DFT results

Calculations on ZrTi2Zn2Sn2 [Fmmm, no. 69] (on the lattice of ZrTi2Cd2Sn2) with PBE yield an average nearest-neighbor distance ⟨d_NN⟩ of 2.841 Å and a mean distance d_avg of the 9 nearest atoms from the Zn site of 2.900 Å.